Simulation summary

L12 Rh₃V, r2SCAN lattice parameters and atomic positions | PBEsol + Boltzmann transport with a constant mean free path (remark: not checked against measurements) | orbital MR (B ⊥ I, Bλ = 100 T nm, three-axis average) 0.49 % | orbital MR (B ⊥ I, Bλ = 1000 T nm, three-axis average) 24 % | orbital magnetoresistance with field parallel to current (average of three axes, B times mean free path = 100 T nm) 0.10 % | orbital magnetoresistance with field parallel to current (average of three axes, B times mean free path = 1000 T nm) 2.4 %
gas-phase electron–SbH₂F collision process yielding the SbH₂⁺ fragment ion, a neutral F atom and 2 free electrons | r2SCAN-D4//ωB97X-D3(BJ) (remark: not checked against measurements) | 0 K thermochemical limit for the reaction 13.16 eV
α-cristobalite SiO₂(101) surface with 4.9 single silanol groups/nm², reaction O-AlMe2* + OH → O-AlMe(OH)* + Me (ligand's substitution by a radical; following O-H* + AlMe3 → O-AlMe2* + CH4; the grafted Al is bonded to one O and one OH of the surface), cell area 1.63 nm² | HSE06-D3(BJ)//r2SCAN+rVV10 (remark: not checked against measurements; an electron probably moves on adsorption; the surface has already gained unpaired spins) | initial-state adsorption energy ΔE_ads (negative if energetically favourable) -2.13 eV
orthorhombic TiSi₂ (Fddd, #70), C54 crystal, b axis shortest and c longest, stretched parallel to [110], all but the axial stress relaxed | r²SCAN | energy relative to the unstrained structure at 17.5% tensile strain 233.2 meV per atom
F-43m GaAs host with silicon incorporated at 3.7% of the arsenic lattice positions (8.1×10²⁰ cm⁻³), without spin-orbit coupling, periodic arrangement of neutral dopant atoms, undoped bulk r2SCAN cell dimensions | LAK on r2SCAN geometries (remark: not checked against measurements) | ΔEV on doping (host-core aligned) 0.131 eV | Bloch spectral weight of the VB edge 94 % | percentage contribution of silicon to the valence band maximum (VBM) 5.3 % | change in CBM energy due to doping, with the host atom cores as reference 0.079 eV | unfolded spectral weight of the conduction band minimum 93 % | Si share of the CB edge 0.4 %
cubic TaC (Fm3̄m, #225), oxygen trapped by the tantalum vacancy, O with 5 Ta in its coordination shell, host C pushed out of the lattice sites | r²SCAN | Bader charge on O -1.37 e | V_Bader(O) 11.3 Å^3
a shorted capacitor of wurtzite AlN (0001) between SrO-ended SrIrO3(001) electrodes, 8 cation planes thick, cubic perovskite SrIrO3 strained to fit the film, abrupt single-domain model | HSE06 band edges on the r2SCAN+rVV10 line-up (remark: this method missed its lab check; an electrode reconstructed; carriers spilled into the film in r2SCAN+rVV10, so barriers and fields reflect a pinned band edge, not the interface) | Φn (P pointing away from the interface) 5.11 eV | conduction-band offset from the electrode Fermi level (P toward the interface) 2.09 eV | hole barrier Φh at the interface with negative bound polarization charge 0.46 eV | Schottky barrier for holes ΦBp (P toward the contact) 3.48 eV
3C-SiC, hydrogen interstitial, 3C polytype, charge 0, spin 1/2, about Cs symmetry, nucleus: C with 4 Si at 1.89 Å, 5.11 Å from the atom with the most spin | r2SCAN on HSE06 geometries (remark: this charge is never the stable one; the cell is far too small for this state) | site spin magnetisation (Voronoi-cell integration) 0.003 electrons